[r²SCAN+rVV10] dried amorphous SiO2, with strained, exposed Si and 1.4 free OH per nm², reaction O-H* + Hf(MeCp)2Me(OMe) → O-Hf(MeCp)2Me* + MeOH (Hf(MeCp)2Me(OMe) = methoxo(methyl)bis(methylcyclopentadienyl)hafnium), 1.45 nm² cell (remark: one patch of a glass that a learned potential made; the slab has a lower form): length of the new Hf-O bond in the product = 1.99 Å
[transition-state theory on optB88-vdW//r²SCAN+rVV10] a-MoO3 surface (4.1 OH nm⁻²) representing the native oxide of molybdenum, tricarbonyl(trimethylenemethane)ruthenium adsorbed on a full inhibitor layer of butylphosphonic acid (bound by BuPO3H2 + OH* → PC4H10O3* + H2O; 3.4 per nm²), less one molecule per cell,, supercell area 1.46 nm², p_gas = 10 Pa (remark: not checked against measurements; a structure isn't fully relaxed; one patch of a glass that a learned potential made; the reference layer relaxed to a lower form; with estimated vibrations): log10 of the equilibrium fractional coverage by the intact molecule, ignoring reactions (250 °C) = -6.0
[r²SCAN+rVV10] pristine Cu(111), H2O adsorbed on a full inhibitor layer of butyl(dimethylamino)dimethylsilane (bound by SiMe2(nBu)(NMe2) → SiC8H20N* + ½ H2; 1.3 per nm²), 1.48 nm² surface unit cell: shortest distance from the molecule's H to the surface's Cu = 2.69 Å, net Bader charge of the adsorbed molecule = -0.06 e
[rev-vdW-DF2//r²SCAN+rVV10] bare CoSi2(111), ending in a Si-Co-Si trilayer, tetrakis(dimethylamido)hafnium adsorbed on a full inhibitor layer of (dimethylamino)trimethylsilane (bound by SiMe3(NMe2) → SiC5H14N* + H*; 2.7 per nm²), 1.10 nm² cell (remark: not checked against measurements): molecular adsorption energy (negative if bound) = -0.64 eV
[transition-state theory on rev-vdW-DF2//r²SCAN+rVV10] amorphous HfO2 surface with an OH density of 6.7 nm⁻², reaction O-H* + Hf(NMe2)4 → O-Hf(NMe2)3* + HNMe2 (Hf(NMe2)4 = tetrakis(dimethylamido)hafnium) at a full inhibitor layer of 1,2,4-triazole (bound by triazole + OH* → C2H2N3* + H2O; 4.2 per nm²), less one molecule per cell,, supercell area 1.19 nm², p_gas = 10 Pa (remark: not checked against measurements; one patch of a glass that a learned potential made; the top may be a constrained point on the way into the layer; with estimated vibrations): log10 of the net rate per site in s⁻¹, ignoring competing reactions (150 °C) = -4.7
[rev-vdW-DF2//r²SCAN+rVV10] pristine W(110), reaction ZrCl4 → ZrCl3* + Cl* at a full inhibitor layer of aniline (bound by aniline → C6H6N* + ½ H2; 2.7 per nm²), 1.48 nm² surface unit cell (remark: not checked against measurements): reaction energy (from the separated reactants to the adsorbed products) = -1.05 eV
[transition-state theory on rev-vdW-DF2//r²SCAN+rVV10] pristine Ru(0001), HfCl4 adsorbed on a full inhibitor layer of methanesulfonic acid (bound by MeSO3H → CH3SO3* + ½ H2; 5.7 per nm²), supercell area 1.57 nm², p_gas = 10 Pa (remark: not checked against measurements; with estimated vibrations): log10 of the equilibrium fractional coverage by the intact molecule, ignoring reactions (250 °C) = -0.5
[optB88-vdW//r²SCAN+rVV10] pristine Rh(111), inhibitor layer of aniline (bound by aniline → C6H6N* + ½ H2), 0.99 nm² surface unit cell (remark: r2SCAN+rVV10 missed its lab check on layers' densities and losses; its electronic state is in doubt): reaction energy per added molecule (from 0 to 1 per nm²) = -1.89 eV
[optB88-vdW//r²SCAN+rVV10] amorphous Si3N4 with surface densities of 4.3 NH2 and 4.3 NH per nm², reaction N-H* + Ir(MeCp)(chd) → N-Ir(MeCp)(chd·H)* (Ir(MeCp)(chd) = (1,3-cyclohexadiene)(methylcyclopentadienyl)iridium), 1.16 nm² surface unit cell (remark: not checked against measurements; its edge-sharing tetrahedra may be unusually reactive; one patch of a glass that a learned potential made; the slab has a lower form): reaction energy (from the separated reactants to the adsorbed products, with the surface annealed) = -0.22 eV
[transition-state theory on HSE06-D3(BJ)//r²SCAN+rVV10] amorphous WO3 with 4.1 OH per nm² (a model of tungsten's native oxide), carrying the product of O-H* + MoOCl4 → O-MoOCl3* + HCl, reaction MoOCl3* + H2 → MoHOCl2* + HCl, 1.46 nm² cell, gas at 10 Pa (remark: not checked against measurements; one patch of a glass that a learned potential made; the precursor's own reaction is doubtful; the reference surface relaxed to a lower form): Arrhenius activation energy of the reaction from the adsorbed state (250 °C) = 1.29 eV, log10 of the rate constant of the reaction from the adsorbed state in s⁻¹ (250 °C) = -2.1, log10 of the reverse rate constant in s⁻¹ (250 °C) = 5.2, Arrhenius activation energy of desorption of the gaseous product (250 °C) = 0.26 eV, log10 of the rate constant of desorption of the gaseous product in s⁻¹ (250 °C) = 11.9, log10 of the reaction probability per collision (250 °C) = -14.7
[transition-state theory on rev-vdW-DF2//r²SCAN+rVV10] pristine Pt(111), H2O adsorbed on a full inhibitor layer of 3-hexyne (bound by hexyne → C6H9* + ½ H2; 3.0 per nm²), 1.67 nm² surface unit cell (remark: r2SCAN+rVV10 missed its lab check on layers' densities and losses): Arrhenius activation energy of molecular desorption (250 °C) = 0.12 eV, log10 of the rate constant of molecular desorption in s⁻¹ (150 °C) = 12.3, log10 of the rate constant of molecular desorption in s⁻¹ (250 °C) = 12.6, log10 of the rate constant of molecular desorption in s⁻¹ (350 °C) = 12.7, log10 of the rate constant of molecular desorption in s⁻¹ (450 °C) = 12.8
[transition-state theory on r²SCAN+rVV10] pristine Mo(110), MoCl5 adsorbed on a full inhibitor layer of butyltrihydroxysilane (bound by Si(nBu)(OH)3 → SiC4H11O3* + ½ H2; 5.2 per nm²), 1.54 nm² surface unit cell (remark: not checked against measurements; each molecule is taken to wait as the bound ion; the adsorbed precursor is ionized, so this holds only at about one per cell; the reference layer relaxed to a lower form; with estimated vibrations): Arrhenius activation energy of molecular desorption (400 °C) = 1.58 eV, log10 of the prefactor of molecular desorption in s⁻¹ (400 °C) = 16.8, log10 of the rate constant of molecular desorption in s⁻¹ (250 °C) = 1.6, log10 of the rate constant of molecular desorption in s⁻¹ (400 °C) = 5.0, log10 of the rate constant of molecular desorption in s⁻¹ (550 °C) = 7.1
[HSE06-D3(BJ)//r²SCAN+rVV10] wz-CoO(0001) with 5.7 bridging OH nm⁻², as a model of the native oxide on cobalt, reaction Ru(tmm)(CO)3 → Ru(tmm)(CO)2* + CO (Ru(tmm)(CO)3 = tricarbonyl(trimethylenemethane)ruthenium) at a full inhibitor layer of aniline (bound by aniline + OH* → C6H6N* + H2O; 3.6 per nm²), 1.40 nm² surface unit cell (remark: not checked against measurements): reaction energy (from the separated reactants to the adsorbed products) = 1.92 eV, reaction energy (from the separated reactants to the separated products) = 1.81 eV
[rev-vdW-DF2//r²SCAN+rVV10] clean c-TaN(100), distorted, reaction Hf(NEtMe)4 → C12H31HfN4* + H* (by C-H scission, with the H going to the surface's N; Hf(NEtMe)4 = tetrakis(ethylmethylamido)hafnium), 1.54 nm² surface unit cell (remark: not checked against measurements; a structure isn't fully relaxed; its electronic state is in doubt; the ideal slab's distortion is peculiar to this cell): reaction energy (from the separated reactants to the adsorbed products, with the surface annealed) = -3.55 eV
[transition-state theory on optB88-vdW//r²SCAN+rVV10] bare TiN(100) surface, reaction [C5H4N]* + Mo(CO)6 → [C5H4N]Mo(CO)5* + CO at a full inhibitor layer of pyridine (bound by pyridine → C5H4N* + ½ H2; 4.5 per nm²), supercell area 1.78 nm², p_gas = 10 Pa (remark: not checked against measurements; from a constrained structure, not a true saddle; its electronic state is in doubt; the final products' energy is unknown; with estimated vibrations): log10 of the net rate per site in s⁻¹, ignoring competing reactions (150 °C) = -61.7, log10 of the net rate per site in s⁻¹, ignoring competing reactions (250 °C) = -50.3, log10 of the net rate per site in s⁻¹, ignoring competing reactions (350 °C) = -42.5
[r²SCAN+rVV10] hydroxylated monoclinic ZrO2(-111) (4.5 bridging OH per nm²) bearing the product of O-H* + MoO2Br2 → O-MoO2Br* + HBr, reaction MoO2Br* + H2 → MoHOBr(OH)*, 1.33 nm² surface unit cell: H-O distance at the transition state (a bond that the reaction forms) = 1.20 Å, Mo-H distance at the transition state (a bond that the reaction forms) = 1.90 Å, H-H distance at the transition state (a bond that the reaction breaks) = 1.07 Å, lower bound on the transition state's imaginary frequency = 1462 cm-1
[transition-state theory on rev-vdW-DF2//r²SCAN+rVV10] amorphous TiO2 with 4.1 OH per nm², carrying the product of O-H* + Ru(acac)3 → O-Ru(acac)2* + Hacac, reaction Ru(acac)2* + H2 → RuH(acac)* + Hacac, supercell area 1.46 nm², p_gas = 10 Pa (remark: not checked against measurements; one patch of a glass that a learned potential made; the precursor's own reaction is doubtful; the saddle covers only part of the step): Arrhenius activation energy of the reaction from the adsorbed state (250 °C) = 1.52 eV, log10 of the rate constant of the reaction from the adsorbed state in s⁻¹ (250 °C) = -2.3, log10 of the reverse rate constant in s⁻¹ (250 °C) = 8.7, log10 of the reaction probability per collision (250 °C) = -16.2
[optB88-vdW//r²SCAN+rVV10] bare NiAl(110) surface, reaction HfCp(NMe2)3 → C11H22HfN3* + H* (by C-H scission; HfCp(NMe2)3 = (cyclopentadienyl)tris(dimethylamido)hafnium), 0.92 nm² surface unit cell (remark: not checked against measurements): reaction energy (from the separated reactants to the adsorbed products, with the surface annealed) = -0.92 eV
[r²SCAN+rVV10] amorphous RuO2 film on Ru(0001) bearing 3.8 OH/nm² (model of the native oxide on Ru), reaction O-H* + HfCpCl3 → O-Hf(C5H5)Cl2* + HCl (HfCpCl3 = trichloro(cyclopentadienyl)hafnium), 1.57 nm² surface unit cell (remark: one patch of a glass that a learned potential made; other bonds change too): H-Cl distance at the transition state (a bond that the reaction forms) = 1.33 Å, Hf-O distance at the transition state (a bond that the reaction forms) = 2.14 Å, O-H distance at the transition state (a bond that the reaction breaks) = 1.79 Å, lower bound on the transition state's imaginary frequency = 276 cm-1
[transition-state theory on r²SCAN+rVV10] pristine Ir(111), reaction Ru(EtCp)2 → Ru(EtCp)* + EtCp* (Ru(EtCp)2 = bis(ethylcyclopentadienyl)ruthenium) at a full inhibitor layer of aniline (bound by aniline → aniline*; 1.3 per nm²), less one molecule per cell,, supercell area 1.59 nm², p_gas = 10 Pa (remark: not checked against measurements; from a constrained structure, not a true saddle; with estimated vibrations): log10 of the net rate per site in s⁻¹, ignoring competing reactions (150 °C) = 4.2, log10 of the net rate per site in s⁻¹, ignoring competing reactions (250 °C) = 4.1, log10 of the net rate per site in s⁻¹, ignoring competing reactions (350 °C) = 4.1
[transition-state theory on optB88-vdW//r²SCAN+rVV10] hydroxylated (0001) face of hexagonal wurtzite ZnO with OH in bridging positions at 5.6 groups per nm², reaction O-H* + HfCl4 → O-HfCl3* + HCl at a full inhibitor layer of (dimethylamino)trimethylsilane (bound by SiMe3(NMe2) + H* → SiC3H9* + C2H7N; 2.8 per nm²), less one molecule per cell,, supercell area 1.44 nm², p_gas = 10 Pa (remark: not checked against measurements; from a constrained structure, not a true saddle; the polar slab has an unscreened field; the products lie above the transition state; with estimated vibrations): log10 of the net rate per site in s⁻¹, ignoring competing reactions (150 °C) = 0.3, log10 of the net rate per site in s⁻¹, ignoring competing reactions (250 °C) = 3.2, log10 of the net rate per site in s⁻¹, ignoring competing reactions (350 °C) = 4.0
[optB88-vdW//r²SCAN+rVV10] Si0.5Ge0.5(100), with OH on each dimer's Si and H on its Ge, on alternate sides of the row, reaction O-H* + MoCl5 → O-MoCl4* + HCl at a full inhibitor layer of (dimethylamino)trimethylsilane (bound by SiMe3(NMe2) + H* → SiC3H9* + C2H7N; 3.3 per nm²), less one molecule per cell,, 1.22 nm² cell (remark: not checked against measurements; an electron may have moved between the precursor and the surface; one random arrangement of the alloy): transition-state energy (relative to the separated reactants) = -0.33 eV, activation barrier (from the adsorbed state) = 0.98 eV, shift of the transition-state energy by the inhibitor (inhibited less uninhibited surface, each at its best site) = 0.68 eV
[rev-vdW-DF2//r²SCAN+rVV10] pristine Co(0001), reaction Mo(PhEt)2 → C16H19Mo* + H* (by C-H scission; Mo(PhEt)2 = bis(ethylbenzene)molybdenum), 1.47 nm² surface unit cell (remark: r2SCAN+rVV10 missed its lab check on barriers; a higher saddle may lie on the way; a lower path may exist; a structure isn't fully relaxed): transition-state energy (relative to the separated reactants) = -1.22 eV
[optB88-vdW//r²SCAN+rVV10] 4H-SiC(0001) surface with each outermost Si atom capped by a single H, reaction Ru(dmbd)(CO)3 → Ru(dmbd)(CO)2* + CO (Ru(dmbd)(CO)3 = tricarbonyl(2,3-dimethylbutadiene)ruthenium), 0.98 nm² surface unit cell (remark: not checked against measurements; on the hexagonally stacked one of this polytype's two terraces): reaction energy (from the separated reactants to the adsorbed products) = 0.80 eV, reaction energy (from the separated reactants to the separated products) = 0.99 eV, desorption energy of the gaseous product = 0.19 eV
[rev-vdW-DF2//r²SCAN+rVV10] rutile SnO2(110) terminated by 4.7 terminal and 4.7 bridging OH groups per nm², reaction O-H* + RuO4 → O-RuO3(OH)*, 1.29 nm² surface unit cell (remark: r2SCAN+rVV10 missed its lab check on barriers; sensitive to the slab's thickness): activation barrier (from the adsorbed state) = 1.09 eV, transition-state energy (relative to the separated reactants) = 0.74 eV
[rev-vdW-DF2//r²SCAN+rVV10] clean C54-TiSi2(001), reaction C2H5O* + H2O → EtOH + OH* at a full inhibitor layer of ethanol (bound by EtOH → C2H5O* + H*; 5.1 per nm²), 1.57 nm² surface unit cell (remark: r2SCAN+rVV10 missed its lab check on layers' densities and losses; a barrierless path may exist; the reference surface relaxed to a lower form; the saddle may be that of another motion; the slab has a lower form; the surface rearranged as it relaxed): activation barrier (from the adsorbed state) = 0.17 eV, transition-state energy (relative to the separated reactants) = -0.21 eV
[transition-state theory on HSE06-D3(BJ)//r²SCAN+rVV10] OH-terminated amorphous Al2O3 (7.2 OH per nm²) carrying O-Ru(C5H5)* formed via O-H* + RuCp2 → O-Ru(C5H5)* + CpH, reaction Ru(C5H5)* + H2 → RuH* + CpH, supercell area 1.11 nm², p_gas = 10 Pa (remark: not checked against measurements; a bond of the adsorbed molecule is much longer than in the gas; a lower path may exist; one patch of a glass that a learned potential made; the slab has a lower form; with estimated vibrations): log10 of the rate constant of the reaction from the adsorbed state in s⁻¹ (250 °C) = 0.2